{"formula": "the reaction Ta(NH2)Cp(CO)2* → Ta(NH2)Cp(CO)* + CO* on N-terminated ε-TaN(10-11)", "xc": "optB88-vdW//rev-vdW-DF2", "remark": "this method puts whole depositions too far uphill", "reaction energy (each species adsorbed separately) [eV]": -0.52}
{"formula": "bare (1̄11)-oriented monoclinic HfO₂ surface", "case": "ordered monolayer of the carboxylic acid C7HF5O2 (R-COOH → RCOO* + H*, R = pentafluorophenyl, H* on a surface anion)", "xc": "optB88-vdW on rev-vdW-DF2 geometries", "remark": "this kind of calculation missed its lab check", "packing density with the lowest energy per molecule (out of 2.29 and 3.44) [molecules/nm²]": 3.44}
{"formula": "rutile TiO₂", "case": "gallium–hydrogen defect pair (Ga(Ti)–Hᵢ), charge -1, spin 1/2, about C1 symmetry, nucleus: Ti with 6 O at 1.95 to 2.04 Å, with the most spin", "xc": "r2SCAN on HSE06 geometries", "net spin on the atom (in its Voronoi cell) [electrons]": 0.488}
{"formula": "ZnMgO₂", "sg": "Pmc2₁, No. 26", "case": "ruthenium substituting for magnesium (Ru(Mg)), ordered alloy", "xc": "DD-RSH-CAM", "distance from the Ru atom to its nearest neighbour, O (charge 0) [Å]": 2.11, "displacement of the Ru atom from the lattice site (charge 0) [Å]": 0.11}
{"formula": "α-cristobalite SiO2(101) with 4.9 single silanols per nm²", "case": "band of the bend of OH bonded to Si (mixed with the Si-O stretch of OH bonded to Si; motion of the slab's own bonds; the lower in wavenumber of 2 such; 2 modes per cell) at the reacting site before the step Zn-O-H* + HfCl4 → Zn-O-HfCl3* + HCl (earlier: ZnMe2 binds at O-H and loses Me as CH4, then H2O replaces the grafted group's Me with OH, releasing CH4), 1.6 nm² cell", "xc": "DFT (PBEsol)", "remark": "such values missed their lab check in r2SCAN+rVV10", "harmonic wavenumber (intensity-weighted mean) [cm-1]": 992}
{"formula": "GaN", "case": "calcium–cadmium defect pair (Ca(Ga)–Cd(Ga)), charge +1, spin 3/2, about C1 symmetry, nucleus: Ga with 4 N at 1.91 to 1.95 Å, 4.09 Å from the atom with the most spin", "xc": "DD-PBE0 on HSE06 geometries", "remark": "a state with opposed spins is lower; the ground state is unsure; the isotropic part lacks core polarization", "isotropic ⁶⁹Ga hyperfine coupling a [MHz]": -31.9, "axial ⁶⁹Ga hyperfine coupling b (A∥ = a + 2b) [MHz]": 0.52}
{"formula": "cubic BN (F-43m) with Ge on 1.56% of the N sites (1.3×10²¹ cm⁻³)", "case": "periodic array of neutral dopants, at the undoped r2SCAN lattice, site symmetry 3m, no spin-orbit coupling", "xc": "LAK on r2SCAN geometries", "remark": "not checked against measurements; another form is close in energy, and other methods may prefer it", "computed mean energy of the lowest majority-spin impurity band in the gap (above the valence band edge) [eV]": 1.43, "computed bottom of the lowest majority-spin impurity band in the gap (above the valence band edge) [eV]": 1.19, "computed top of the lowest majority-spin impurity band in the gap (above the valence band edge) [eV]": 1.74, "filling of the lowest majority-spin impurity band in the gap [%]": 100, "share on Ge of the lowest majority-spin impurity band in the gap [%]": 32, "share on Ge's neighbors of the lowest majority-spin impurity band in the gap [%]": 28}
{"formula": "GaInZnO₄", "sg": "R3m, No. 160", "case": "nitrogen substituting for oxygen (N(O)), ordered configuration, O site (3 Ga, 1 Zn neighbors), charge state q = 0, 1 unpaired e⁻, n_def = 1 × 10²⁰ cm⁻³", "xc": "r2SCAN + T-matrix and Boltzmann transport", "remark": "this method missed its lab check; leaves out scattering by the defect's spin or reorientation; the real, disordered material conducts heat much less well", "mean phonon-defect scattering rate from the force-constant change alone (2 THz) [ns⁻¹]": 0.81}
{"formula": "a-InGaZnO (In:Ga:Zn = 2:3:1)", "case": "Ga atom (bonded to 5 O at 1.82 to 2.23 Å), defect-free, melt-quenched sample 6", "xc": "HSE06 on r2SCAN geometries", "remark": "such values missed their lab check; a learned potential made the glass", "quadrupole coupling C_Q of ⁷¹Ga [MHz]": 17.4}
{"formula": "β-phase Si₃N₄ (0001) surface with areal densities of 6.0 NH₂/nm² and 6.0 NH/nm²", "case": "band of the symmetric Si-N stretch of NH bonded to two Si (mixed with the antisymmetric Si-O stretch of O bonded to C and Si; the lower in wavenumber of 2 such; one mode per cell) at the reacting site after the step N-H* + Si(nPr)(OMe)3 → N-Si(nPr)(OMe)2* + MeOH, computational cell 1.5 nm² in area", "xc": "DFT (PBEsol)", "remark": "the product may have lower forms", "mean length of the stretching bonds [Å]": 1.731}
{"formula": "amorphous oxide of In and Ga in the atomic ratio 3:1", "case": "In atom (bonded to 6 O; to 5 O without the defect; 3.76 Å from the defect) at interstitial H (charge -1; as H on metal; nearest metals Ga at 1.6 Å, In at 2.4 Å, In at 3.1 Å, In at 3.3 Å and Ga at 3.6 Å)", "xc": "LAK on r2SCAN geometries", "remark": "such values missed their lab check, which had only other elements; a learned potential made the glass; usually not the lowest form at this charge; includes a lasting rearrangement of the glass", "quadrupole coupling C_Q of ¹¹⁵In [MHz]": 223}
{"formula": "bond-breaking step MoO₂I₂* → MoOI₂* + oxygen adatom on molybdenum (110) with a preadsorbed NH density of 10.7 nm⁻²", "case": "slab area 1.12 × 10⁻¹⁴ cm² per cell", "xc": "RPBE//rev-vdW-DF2", "remark": "the saddle has no imaginary mode on a rigid slab; the layer rearranges into a higher form than its reference, and a lower one may exist", "energy of the transition state relative to the gas-phase reactant [eV]": -0.31, "energy of the transition state less that on the clean surface, both relative to the gas [eV]": 3.32}
{"formula": "reaction Ru(C2H5)Cp(CO)2* + O* → Ru(cyclo[CCHCHCHCH])(C2H5)(CO)2* + OH* on Ru(0001) precovered with 7.5 O per nm²", "case": "slab area 1.59 × 10⁻¹⁴ cm² per cell", "xc": "harmonic transition-state theory on rev-vdW-DF2", "remark": "this method missed its lab check on clean surfaces' barriers; an adsorbed state may be short-lived; may be too fast, as any rise to the separated fragments isn't counted", "log10 of the forward rate constant in s⁻¹ (200 °C, per site at unit coverages)": 5.0, "log10 of the forward rate constant in s⁻¹ (300 °C, per site at unit coverages)": 6.3, "log10 of the forward rate constant in s⁻¹ (400 °C, per site at unit coverages)": 7.2}
{"formula": "ZrO₂(001) (monoclinic phase, bare surface)", "case": "etch step Br2(g) → Br (on 1 O) + Br (on 2 Zr), with the surface's O-Zr and Zr-O formed, and O-Zr and Zr-O parted (Br2 breaking its Br-Br bond), periodic surface cell, 1.07 nm² in area", "xc": "ωB97M-V//r2SCAN+rVV10", "remark": "not checked against measurements; a higher saddle may lie on the way; the saddle covers only a later part of the step; the saddle may be that of another motion; the surface is metastable, as it has a lower form", "activation barrier (from the start of the path) [eV]": 0.17, "transition-state energy (relative to the separated reactants) [eV]": -1.46}
{"formula": "hydroxylated α-Al2O3(0001), with 15.3 bridging OH per nm²", "case": "band of the Mo-F stretch of F bonded to Mo (mixed with the Al-O stretch of OH bonded to two Al; one mode per cell) at the reacting site before the step O-H* + (O)2MoF4* → (O)3MoF3* + HF (earlier: MoF6 binds at O-H and loses F as HF, then the grafted group loses F as HF to another O-H), 1.4 nm² cell", "xc": "DFT (PBEsol)", "remark": "not checked against measurements; less sure, as it couples to atoms that were held; rough, from few k-points", "infrared intensity (per cell, summed over both in-plane directions) [km/mol]": 340}
{"formula": "amorphous-phase GeO₂", "case": "reaction Ge-O + HBr → Ge-Br + H-O of one molecule with one Ge-O bond, initial adsorbate-free structure, one representative bond, r = 1.76 Å, attacked atom Ge (neighbors O ×4), leaving atom O (neighbors Ge ×2, bond angle 116°)", "xc": "r2SCAN+rVV10", "remark": "a learned potential made the glass", "Bader charge of the attacked Ge [e]": 2.49, "Bader charge of the leaving O [e]": -1.23}
{"formula": "TiClI₃ + HCl → TiCl₂I₂ + HI (gas-phase protonolysis)", "xc": "PBE0-D3(BJ)//ωB97X-D3(BJ)", "remark": "the same calculation in ωB97M-V missed its lab check on activation energies", "activation enthalpy at 298 K (from separated reactants, singlet path) [kJ/mol]": 39.7}
{"formula": "InP", "sg": "F-43m", "case": "recoiling P atom, bonded to 4 In, 144-atom cell at 0 K, kicked about 3° off [-1-1-1], 3° from pointing at a bonded neighbour, on a line that passes 0.1 Å from the In atom 2.5 Å ahead, one trajectory after a recoil of 17.2 eV", "xc": "HSE06 on r2SCAN geometries", "remark": "not checked against measurements; may be off, as a trajectory didn't conserve energy well", "potential energy over the perfect crystal's (at the trajectory's highest frame) [eV]": 15.13}
{"formula": "an extra O atom in amorphous Ta39Al14N47", "case": "mean over cells", "xc": "r2SCAN meta-GGA", "remark": "not checked against measurements; a most stable site has a host atom moved to another place, and a lower one may have been missed; a lower path may have been missed; an unconverged hop may be higher; the glass itself settled at a site, which makes this unsure; a learned potential made the glass", "zero-point correction to the activation energy of diffusion [eV]": -0.03}
{"formula": "monoclinic Ga₂O₃", "case": "magnesium–gallium defect pair (Mg(Ga)–Gaᵢ), charge +1, spin 1/2, on the Ga site with 6 O at a mean 2.00 Å, about C1 symmetry, nucleus: O with 3 Ga at 1.85 to 1.97 Å, 2.94 Å from the atom with the most spin", "xc": "r2SCAN on HSE06 geometries", "remark": "this charge is never the stable one", "quadrupole coupling eQVzz/h of ¹⁷O [MHz]": 5.66, "net spin on the atom (in its Voronoi cell) [electrons]": 0.082}
{"formula": "amorphous oxide of Ga and Zn in the atomic ratio 1:5", "case": "O atom (bonded to 1 Ga and 3 Zn at 1.93 to 2.07 Å), defect-free, melt-quenched sample 6", "xc": "r2SCAN meta-GGA", "remark": "such values missed their lab check; a learned potential made the glass", "quadrupole coupling C_Q of ¹⁷O [MHz]": 2.43, "field-gradient asymmetry η": 0.31}
{"formula": "Al(C2H5)2F adsorbed on Al/Ru-terminated RuAl(110)", "xc": "optB88-vdW//rev-vdW-DF2", "remark": "the same calculation in rev-vdW-DF2 missed its lab check", "adsorption energy (negative if bound) [eV]": -2.01, "formation energy (against Al(s), CH4(g), HF(g) and H2(g)) [eV]": -0.75}
{"formula": "ZrO₂:La,Mo (12.5 and 6.25 cat%, respectively) in the monoclinic P21/c phase", "case": "stress-free, Zr₂₆La₄Mo₂O₆₄ SQS supercell, one configuration", "xc": "r2SCAN+rVV10", "remark": "not checked against measurements; the monoclinic phase is strongly distorted", "energy relative to the polar Pca21 phase [meV per formula unit]": -17.8}
{"formula": "gas-phase dissociation Pt(OH)(Me-amd)⁻ (rearranged) → Pt(OH)⁻ + Me-amd", "case": "Me-amd: N,N'-dimethylacetamidinato", "xc": "ωB97M-V//ωB97X-D3(BJ)", "remark": "not checked against measurements", "dissociation energy at 0 K [eV]": 3.81}
{"formula": "MoBr₄_ad on the Si termination of tetragonal MoSi₂(112) already bearing Cl adatoms at an areal density of 8.1 nm⁻²", "case": "slab area 1.24 × 10⁻¹⁴ cm² per cell", "xc": "rev-vdW-DF2", "remark": "the surface itself rearranges; the layer has a lower arrangement that the search missed; may include a further rebuilding of the surface", "net Bader charge on the adsorbate [e]": 0.16, "work function change on adsorption [eV]": 0.00, "highest harmonic wavenumber of the adsorbate [cm-1]": 313}
{"formula": "Ni₂Si", "sg": "Pnma, No. 62", "case": "ruthenium substituting for silicon (Ru(Si)), rich limits from the elemental reference phases or the onset of spontaneous vacancy formation, neglecting secondary compound phases", "xc": "RPBE on r2SCAN geometries", "remark": "not checked against measurements", "solution energy (Ni-rich, Ru from bulk Ru) [eV]": 1.33, "solution energy (Si-rich, Ru from bulk Ru) [eV]": 2.87}
{"formula": "the aqueous cleavage of the Ge-Ge bond of Ge(OGeH3)2(GeH3)-GeH3 (a cluster model of germanium under its native oxide) by OH⁻", "case": "3 further explicit waters, etchant at 1 mol/L, associative path", "xc": "r2SCAN-D4/SMD//B3LYP-D4", "remark": "this method missed its lab check", "Gibbs energy of the product complex relative to the separated reactants (25 °C) [kJ/mol]": -2.1}
{"formula": "Al(CH₃)F(a) → AlF(a) + CH₃(a) on the rhodium (100) surface", "xc": "harmonic transition-state theory on RPBE//rev-vdW-DF2", "remark": "no saddle was found on the path", "log10 of the forward rate constant in s⁻¹ (200 °C)": 12.9, "log10 of the forward rate constant in s⁻¹ (300 °C)": 13.0, "log10 of the forward rate constant in s⁻¹ (400 °C)": 13.0, "log10 of the backward rate constant in s⁻¹ (300 °C, per site at unit coverages)": 7.6}
{"formula": "Zr(C₂H₅)Cl₃* → ZrCl₃* + C₂H₅* on D0₂₃ ZrAl₃(110) (Al-terminated)", "xc": "RPBE//rev-vdW-DF2", "remark": "this method puts whole depositions too far uphill", "reaction energy (each species adsorbed separately) [eV]": 0.17}
{"formula": "amorphous oxide of Ga and Zn in the atomic ratio 5:1", "case": "Ga atom (bonded to 4 O; 2.80 Å from the defect) at an O vacancy with one H 2.4 Å away (charge -1; as H on metal; the missing O was bonded to 2 Ga and 1 Zn; the metals nearest to the vacant site are Ga at 1.5 Å, Zn at 1.7 Å, Ga at 2.1 Å, Ga at 2.6 Å and Ga at 2.9 Å)", "xc": "r2SCAN meta-GGA", "remark": "such values missed their lab check; a learned potential made the glass; metals trap two of the electrons", "quadrupole coupling C_Q of ⁷¹Ga [MHz]": -23.0, "field-gradient asymmetry η": 0.68}
{"formula": "single Ag atom adsorbed on Al(111) at a biaxial strain of −3%", "xc": "RPBE", "remark": "not checked against measurements", "hopping diffusion barrier in the easiest direction [eV]": 0.061}
{"formula": "a-InGaZnO (In:Ga:Zn = 1:2:1)", "case": "In atom (bonded to 5 O; 2.97 Å from the defect) at interstitial H (charge +1; as a hydroxyl; nearest metals In at 2.6 Å, Zn at 2.7 Å, In at 2.8 Å, Zn at 2.9 Å and In at 3.0 Å)", "xc": "r2SCAN meta-GGA", "remark": "not checked against measurements; a learned potential made the glass; without the cell's charged background, about 0.2 eV higher per unit of positive charge; with the core hole its sign may differ", "initial-state In 1s binding-energy shift (relative to its element's mean in the defect-free film) [eV]": -0.05, "initial-state In 1s binding-energy shift (relative to the same atom without the defect) [eV]": 0.00}